Computed values

Q: What does SCAN+rVV10 give for MoCr7Ta4 (P2/m) (far pair)?
A: The DOS within ~0.4 eV of EF is 0.979 states/eV per atom.